First-principles data

r2SCAN ΔSCF on HSE06 geometries predicts that an O atom (bonded to 3 Zr at 2.07 to 2.24 Å; 2.3 Å from the defect's centre; 4.7 Å into the amorphous ZrO2 from the other interface) at an O vacancy (charge +2; 5.5 Å into the amorphous ZrO2 from the interface) in a stack of amorphous Al$_2$O$_3$ capped with amorphous ZrO$_2$ (remark: atoms' shifts narrowly missed their lab check; one small model of the interface; includes a wider rearrangement of the stack) has an oxygen 1s binding energy minus its average over the interior of the amorphous ZrO$_2$ lacking the defect of 0.43 eV.